First-principles data

## Sn2LiP3 (Cmc21)
DFT (r2SCAN) results
formation energy: -0.22 eV per atom

## ZrGeTe (P4/nmm)
DFT (LDA) results
formation energy: -0.89 eV per atom

## LiCrTiO4 (Imma)
r²SCAN+U results
formation energy: -2.80 eV per atom

## Fe4MnTi (F-43m)
DFT (r2SCAN) results
formation energy: -0.12 eV per atom

## ZnBeSe2 (I-42d)
r²SCAN+rVV10 results
formation energy: -0.88 eV per atom

## Zr2HfSi2 (P4/mbm)
r²SCAN+rVV10 results
formation energy: -0.93 eV per atom

## Mn2CoRu (F-43m)
DFT (r2SCAN) results
formation energy: -0.04 eV per atom

## TaHoN2 (P63/mmc)
DFT (r2SCAN) results
formation energy: -1.70 eV per atom

## YCd2Sn (P4/mmm)
DFT (r2SCAN) results
formation energy: -0.46 eV per atom

## AgYS2 (R3m)
hybrid DFT (HSE06) results
formation energy: -1.51 eV per atom

## NbRuSr2O6 (P21/c)
DFT (r2SCAN) results
formation energy: -2.69 eV per atom

## Ba2O5S (C2/m)
DFT (r2SCAN) results
formation energy: -2.50 eV per atom

## Bi2TlTe4 (R-3m)
r²SCAN+rVV10 results
formation energy: -0.24 eV per atom

## Sr3Sb2O8 (R-3m)
DFT (r2SCAN) results
formation energy: -2.31 eV per atom

## 1T-NbTe2 (P-3m1)
vdW-DF3-opt2 results
formation energy: -0.42 eV per atom

## NiTi2O5 (Cmcm)
DFT (r2SCAN) results
formation energy: -2.76 eV per atom

## Mo2BC (Cmcm)
DFT (r2SCAN) results
formation energy: -0.28 eV per atom

## Pb2O3 (P21/c)
r²SCAN+rVV10 results
formation energy: -1.15 eV per atom
experiment: formation enthalpy = -491.7 kJ/mol, or -1.019 eV/atom (298 K)

## CuGePS (R3m)
hybrid DFT (HSE06) results
formation energy: -0.30 eV per atom

## Ni4GeP (Pnma)
DFT (r2SCAN) results
formation energy: -0.40 eV per atom

## TiNbSi (Fmmm)
DFT (r2SCAN) results
formation energy: -0.69 eV per atom

## InPd2Se3 (P-3m1)
DFT (r2SCAN) results
formation energy: -0.46 eV per atom

## La2Pd5Zn5 (Pmmm)
DFT (r2SCAN) results
formation energy: -0.67 eV per atom

## Ag2SiS3 (P21/c)
DFT (r2SCAN) results
formation energy: -0.47 eV per atom